DFT (LDA) run on Pb6Se5Te(010) slab (C2/m), 13.1 Å film (remark: doubtful: it includes the strain energy of another functional's geometry) finished: surface energy = 0.52 J/m2
DFT (LDA) run on Ta3Zr3GaBi2 (P-62m) (remark: doubtful: the cell's symmetry or starting geometry may have kept it from a lower structure) finished: density of states within about 0.4 eV of the Fermi level = 0.914 states/eV per atom
DFT-PBEsol run on SrMgNiGa (R3m), neutral nickel antisite on the magnesium site, 32-atom cell, from the pure elements finished: formation energy = 0.16 eV
DFT-r2SCAN run on Ru2Cl5I (Amm2), ruthenium-site manganese, 1 in 8 finished: density of states within about 0.4 eV of the Fermi level = 0.575 states/eV per atom, spin polarisation near the Fermi level = 34.80 %, largest spin moment on one atom = 4.140 μB